DFT results

[r2SCAN] Mo diffusion along the coincidence interface of Rh(111) with O-terminated α-quartz SiO2(0001), periodic interface cell with 13:4 surface cells, 13.9° between the lattices, SiO2 strain -1.5% × -1.5% (remark: this method missed its lab check; an idealized interface; metastable, as the host can rebuild around the defect; not relaxed in its magnetic state): barrier to molybdenum migration by an interstitial or interstitialcy mechanism along [-101] = 1.87 eV, barrier to molybdenum migration by an interstitial or interstitialcy mechanism along [1-21] = 1.87 eV